| Formula | Case | Theory | Remark | C 1s binding energy (referenced to the vacuum level of the adsorbate-free surface, calibrated to one measured line) [eV] |
|---|---|---|---|---|
| TMS-functionalized α-cristobalite SiO2(101) with 2.4 O-TMS and 2.4 OH per nm² | C atom (in a molecule with no bond to the surface; bonded to 3 F and C) of intact adsorbed CF3COOH, coverage 0.61 per nm² | PBEsol ΔSCF on r2SCAN+rVV10 geometries | its lab check passed, but had no case like this; one of several forms of this termination; at best metastable, as a reacted form is lower | 297.65 |
| amorphous HfO2 surface at a coverage of 6.7 OH per nm² | C atom (bonded to 2 H, N and C) of intact adsorbed HNEtMe, coverage 0.84 per nm² | r2SCAN ΔSCF on r2SCAN+rVV10 geometries | its lab check passed, but had no case like this; one small patch, and a learned potential made the glass | 290.67 |